Computed values

Within DFT-LDA, the (11-20) surface of rhombohedral scandium niobium cobalt antimonide (ScNbCo2Sb2) [R3m, no. 160] (film thickness 8.3 Å) is found to have a surface energy σ of 2.06 J/m^2.
The (010) surface of HfTi3N4 [C2/m] (7.6 Å film) was studied in MACE-MPA-0 (machine-learned potential), where its surface energy σ equals 2.54 J/m^2.
The (11-20) surface of rhombohedral indium scandium oxide (InScO3) [R3c, no. 161] (film thickness 10.9 Å) was studied in DFT (PBE), where its surface energy σ equals 1.25 J/m^2.
The (001) surface of cubic tin sulfide (SnS2) [Fd-3m, no. 227] (film thickness 7.8 Å) was studied in PET-OMat-S+D3(BJ) (machine-learned potential), where its surface energy σ equals 0.52 J/m^2.
Within DFT (PBEsol), the (100) monoclinic Pt-Ni compound PtNi5 surface [C2/m, no. 12] (film thickness 18.4 Å) is found to have a surface energy σ of 2.46 J/m^2.
Within DFT (PBE), the (10-11) surface of ilmenite-type LiNbO3 [R-3] (17.3 Å film) is found to have a surface energy σ of 0.63 J/m^2.
Within PBE+D3(BJ), the (010) surface of Na6ZnSn2 [C2/m] (10.9 Å film) (remark: doubtful: it includes the strain energy of another functional's geometry) is found to have a surface energy σ of 0.52 J/m^2.
The (110) surface of tetragonal titanium chromium nitride (TiCrN2) [P4/mmm, no. 123] (film thickness 4.2 Å) was studied in PET-OMat-S (machine-learned potential), where its surface energy σ equals 0.94 J/m^2.
Within DFT (PBE), the (010) orthorhombic V-Co-Cu compound VCoCu surface [Imm2, no. 44] (film thickness 3.5 Å) (remark: doubtful: it includes the strain energy of another functional's geometry) is found to have a surface energy σ of 2.85 J/m^2.
Within PW91, the (111) face-centered cubic Co surface (film thickness 16.2 Å) (remark: doubtful: it includes the strain energy of another functional's geometry) is found to have a surface energy σ of 2.07 J/m^2. Experimentally, Co (Fm-3m) has a mean surface energy of 2.282 J/m² (high temperature, near melting point).
Within DFT (PBE), the (001) monoclinic Au-Cd compound Au3Cd2 surface [C2/m, no. 12] (film thickness 14.2 Å) (remark: doubtful: it includes the strain energy of another functional's geometry) is found to have a surface energy σ of 0.63 J/m^2.
Within DFT-LDA, the (110) rock-salt CsF surface [Fm-3m, no. 225] (film thickness 10.5 Å) (remark: doubtful: it includes the strain energy of another functional's geometry) is found to have a surface energy σ of 0.36 J/m^2.
the (11-20) rhombohedral Fe-Pd compound FePd surface [R-3m, no. 166] (film thickness 8.2 Å) was studied in EAM (force field), where its surface energy σ equals 1.81 J/m^2.
the (11-20) trigonal Pb3SSeTe surface [P3m1, no. 156] (film thickness 4.3 Å) was studied in PET-OMAD-S (machine-learned potential), where its surface energy σ equals 0.25 J/m^2.
Within DFT (PBE), the (111) fluorite-type CoSi2 surface (film thickness 6.2 Å) (remark: doubtful: it includes the strain energy of another functional's geometry) is found to have a surface energy σ of 1.41 J/m^2.
The (010) surface of monoclinic indium gallium antimonide (InGaSb2) [Cm, no. 8] (film thickness 5.7 Å) was studied in DFT (PBEsol), where its surface energy σ equals 0.28 J/m^2.
Within PET-MAD-S 1.6 (machine-learned potential), the (11-20) surface of GaBP2 [P3m1] (3.5 Å film) is found to have a surface energy σ of 0.54 J/m^2.
the (010) monoclinic GeSi2N4 surface [P21/m, no. 11] (film thickness 5.9 Å) was studied in PET-OMat-S+D3(BJ) (machine-learned potential), where its surface energy σ equals 2.68 J/m^2.
Within AM05, the (11-20) rhombohedral Hg2AsI surface [R3m, no. 160] (film thickness 8.9 Å) (remark: doubtful: it includes the strain energy of another functional's geometry) is found to have a surface energy σ of 0.04 J/m^2.
Within DFT (PBE), the (11-20) surface of In3PAs2 [P3m1] (6.5 Å film) is found to have a surface energy σ of 0.52 J/m^2.
the (110) tetragonal W-Mo compound WMo surface [P4/mmm, no. 123] (film thickness 9.0 Å) was studied in WC (remark: doubtful: it includes the strain energy of another functional's geometry), where its surface energy σ equals 3.45 J/m^2.
the (001) monoclinic Zn-Al compound Zn2Al3 surface [C2/m, no. 12] (film thickness 17.9 Å) was studied in DFT (PBEsol), where its surface energy σ equals 1.08 J/m^2.
Within DFT (PBEsol), the (110) surface of chalcopyrite CuInS2 [I-42d] (3.9 Å film) is found to have a surface energy σ of 0.43 J/m^2.
Within DFT (PBE), the (100) tetragonal Al2PAs surface [P-4m2, no. 115] (film thickness 9.9 Å) is found to have a surface energy σ of 0.80 J/m^2.